{"formula": "α-quartz SiO2", "sg": "P3221", "case": "defect pair of a substitutional F impurity at the O site and a substitutional B impurity at the Si site (F_O–B_Si), defect charge 0, C1 point symmetry", "xc": "DFT-r2SCAN", "mean distance from B to 3 O neighbours (for the defect's B) [Å]": 1.370, "bond length F-Si (at the defect) [Å]": 1.582, "net spin moment [μB]": 0}
{"formula": "alpha-quartz GeO2", "case": "Na interstitial defect (Na_i), under the most favourable growth conditions for the dopant, Δμ_Na = -2.09 eV relative to the elemental phase", "xc": "r²SCAN with HSE06 band edges", "remark": "a lower state may be missing; not checked against measurements", "formation energy with Fermi level at valence band top (charge +1) [eV]": -3.23, "formation energy with Fermi level in mid gap [eV]": -0.49}
{"formula": "a-InGaZnO4 model prepared by cooling at 270 K/ps", "case": "O atom (bonded to 3 In; 2.98 Å from the defect) at an O vacancy (charge 0; the missing O was bonded to 2 In and 2 Zn; nearest metals Zn at 1.5 Å, Zn at 1.9 Å, In at 1.9 Å, In at 2.4 Å and Ga at 3.5 Å)", "xc": "HSE06 on r²SCAN geometries", "remark": "such values missed their lab check; a learned potential made the glass", "quadrupole coupling C_Q of ¹⁷O [MHz]": 6.81}
{"formula": "the aqueous cleavage of the Zn-O bond of Zn(OH)(H2O)2-OZn(OH)(H2O)2 (a cluster model of an oxide of In, Ga, Zn or Sn, such as IGZO or ITO) by acetic acid", "case": "3 further explicit waters, etchant at 1 mol/L, a path on which the metal first binds the new group", "xc": "r²SCAN-D4/SMD//B3LYP-D4", "remark": "this method missed its lab check; the change with temperature is unreliable; the metal has fewer neighbors than in many solids, so may react far more easily than its film; the metal may hold too few waters; ωB97M-V's barriers on metals are below measured ones; forms with a further bridge, which can be much lower, were left out", "log10 of the Eyring rate per bond in s⁻¹ (80 °C, 1 mol/L of etchant)": 8.6}
{"formula": "gaseous WOCl4(PMe3)⁻", "case": "doublet, anion of: tetrachlorooxo(trimethylphosphine)tungsten", "xc": "ωB97X-D3(BJ)", "Hirshfeld spin population on the O atom": -0.04, "lowest Hirshfeld spin population on one Cl atom": 0.01, "highest Hirshfeld spin population on one Cl atom": 0.07, "Hirshfeld spin population on the trimethylphosphine ligand": 0.04}
{"formula": "amorphous hydrogenated silicon carbonitride (a-SiCN:H) containing 39 at.% hydrogen (Si36N22C28H54 model)", "case": "reaction Si-H + H2 → Si-H + H2 of one molecule with one Si-H bond, for a representative 1.48 Å bond between the Si under attack (bound to 1 H, 1 N, 2 C) and the leaving-group H (bound to 1 Si)", "xc": "transition-state theory on r²SCAN+rVV10", "remark": "not checked against measurements; the glass is a bond-switching model; other bonds change too; no tunnelling or back reaction", "log10 of the prefactor in s⁻¹ (including the zero-point term, 900 °C)": 9.8}
{"formula": "dissociation of adsorbed CH2C(O)CHNCH2O into adsorbed CH2NCHC(CH2)O and O on Cu(111)", "xc": "optB88-vdW//rev-vdW-DF2", "remark": "the same calculation in rev-vdW-DF2 missed its lab check", "activation barrier from the adsorbed reactant [eV]": 0.90}
{"formula": "Zr_Al in IrAl(110) (Al/Ir-terminated, site depth 4.4 Å)", "xc": "rev-vdW-DF2", "height of Zr above the clean surface's top atoms [Å]": -4.32, "displacement of Zr from the lattice site [Å]": 0.08, "distance from Zr to the nearest Ir [Å]": 2.64, "distance from Zr to the nearest Al [Å]": 2.99, "Bader charge of Zr [e]": 1.63, "largest displacement of a host atom [Å]": 0.17}